| crystal | space group | system | method | E_surf [J/m²] |
|---|---|---|---|---|
| V3GaSi5 | P3121 | (21-30) slab | r2SCAN | 2.23 |
| tistarite (Ti2O3) | - | (11-20) slab | r2SCAN | 1.45 |